{"formula": "RuAsO4", "sg": "I41md", "xc": "r²SCAN", "CIELAB lightness L*": 56, "CIELAB a*": 5, "colour coordinate b*": 4, "metric chroma C*ab": 7}
{"formula": "Zn2Cu7Y3", "sg": "R-3m", "xc": "r²SCAN", "CIELAB lightness L*": 84, "CIELAB a*": 0.00, "colour coordinate b*": 9, "metric chroma C*ab": 9}
{"formula": "Bi2Sn3PtCa3", "sg": "P-62m", "xc": "r2SCAN+rVV10", "CIELAB lightness L*": 77, "CIELAB a*": -2, "colour coordinate b*": -3, "metric chroma C*ab": 4}
{"formula": "MgGa2Al", "sg": "P4/mmm", "xc": "r²SCAN", "CIELAB lightness L*": 94, "CIELAB a*": 0.00, "colour coordinate b*": -1, "metric chroma C*ab": 1}
{"formula": "Sn2Ag4Y3Si2", "sg": "Immm", "xc": "r²SCAN", "CIELAB lightness L*": 76, "CIELAB a*": 0.00, "colour coordinate b*": 0.00, "metric chroma C*ab": 0.00}
{"formula": "BiSn2In9", "sg": "P4/mmm", "xc": "r²SCAN", "CIELAB lightness L*": 94, "CIELAB a*": -1, "colour coordinate b*": 1, "metric chroma C*ab": 1}
{"formula": "CuNi3", "sg": "Cmmm", "xc": "r²SCAN", "CIELAB lightness L*": 84, "CIELAB a*": 1, "colour coordinate b*": 3, "metric chroma C*ab": 4}
{"formula": "Au2RhMn", "sg": "P4/mmm", "xc": "r²SCAN", "CIELAB lightness L*": 82, "CIELAB a*": -3, "colour coordinate b*": 2, "metric chroma C*ab": 4}